Computed values

hexagonal diamond silicon (P63/mmc, No. 194) by PBEsol -> a-axis lattice constant 3.824 Å, unit-cell edge length c 6.323 Å, theoretical density 2.330 g/cm3, mean nearest-neighbour distance 2.347 Å, minimum first-shell distance around Si 2.347 Å, longest Si bond length in the first coordination shell 2.365 Å; vs expt.: a = 3.8, c = 6.28 Å (δ, hP4, metastable, decompressed from β-Si); Si (Fd-3m): density = 2328 kg/m³ (300 K, n-type)
rhombohedral InBPSb (R3m, No. 160), +3% biaxial strain in the (0001) plane by PBEsol -> a-axis lattice constant 4.016 Å, unit-cell edge length c 19.35 Å, theoretical density 5.130 g/cm3, mean nearest-neighbour distance 2.211 Å, minimum first-shell distance around P 1.952 Å, longest P bond length in the first coordination shell 1.952 Å